Calculated properties

## NaMoO2 (#2)
r2SCAN meta-GGA results
density: 5.93 g/cm³
energy above competing phases: 15 meV/atom
cohesive energy: 5.04 eV/atom

## K2Au2Zn (#139)
r2SCAN meta-GGA results
net magnetic moment: 0.00 μB per atom

## Mg2Hg2Te3I2 (#164)
HSE06 hybrid DFT results
theoretical least direct gap: 0.72 eV

## SrPb3Se4 (#221)
HSE06 hybrid DFT results
theoretical least direct gap: 0.84 eV

## Cs6GaO3 (#71), wavelength: 555, thickness: 200
r2SCAN meta-GGA results
redness a*: 11
yellowness b*: 7
chroma C*: 13
share of sunlight that a flat surface absorbs: 67 %
transmittance of daylight through a film 200 nm thick: 33 %
width of the hyperbolic range of photon energy: 0.00 eV

## Be2Al3BS8 (P-4)
r2SCAN meta-GGA results
density: 2.40 g/cm³
energy above competing phases: 26 meV/atom
cohesive energy: 4.52 eV/atom

## Rb2Na2Sn2Sb2BrCl (#160)
perturbation theory (r2SCAN) results
electronic permittivity, as AMSET was given it: 7.2

## Sr3PbSeS3 (#221), carriers: electrons
HSE06 with spin-orbit coupling where it matters, over all directions results
mean electron effective mass: 0.14 electron masses

## Mg4AuGaSi (P4/mmm), (101) surface
r2SCAN meta-GGA results
surface energy: 0.75 J/m²

## HfSnO4 (#65), temperature: 300, grain: 20
Boltzmann equation in PET-MAD, on a structure that the potential relaxed and DFT didn't results
mean lattice thermal conductivity at 300 K by the Boltzmann equation in a learned potential: 31.96 W/(m K)
lattice thermal conductivity in its best direction at 300 K by the Boltzmann equation in a learned potential: 44.54 W/(m K)
lattice thermal conductivity in its worst direction at 300 K by the Boltzmann equation in a learned potential: 24.71 W/(m K)
ratio of the best direction's lattice thermal conductivity to the worst's at 300 K by the Boltzmann equation in a learned potential: 1.80
mean lattice thermal conductivity with one isotope of each element at 300 K by the Boltzmann equation in a learned potential: 32.60 W/(m K)
mean width of the phonons, as a share of their frequency, at 300 K by the Boltzmann equation in a learned potential: 1.04 %

## beta-indium monoselenide
strained cells' levels (r2SCAN, without spin-orbit coupling) results
holes' deformation potential: 2.7 eV

## ordered In0.5Ga1.5O3 (#148)
r2SCAN meta-GGA results
net magnetic moment: 0.00 μB per atom